First-principles data

Compound; Case; Functional; Remark; Surface excess stress per side of the slab, parallel to the 7.17 Å cell axis (negative if compressive) [N/m]; Excess stress per surface transverse to the 7.17 Å cell edge (positive values tensile) [N/m]; Excess shear stress per face along the 7.17 Å cell edge (absolute value) [N/m]
Pca2_1 ZrO₂ (111) slab in vacuum (5 cation layers); P ∥ c, 4 × (O → 2 F) per face, 46 Å² cell; r2SCAN+rVV10; "not checked against measurements; includes the effect of the field from its faces' net charge"; -0.31; 0.30; 0.32